Formula	Symmetry	System	Theory	Result
Zn4SeSTe2	Ama2	-	HSE06	calculated energy band gap 1.93 eV
WC-type ruthenium monoboride	-	at 6 GPa	HSE06	electronic DOS in a window of about ±0.2 eV centered on the Fermi energy 0.183 states/eV per atom; average band velocity magnitude at E_F 9.693 10⁵ m/s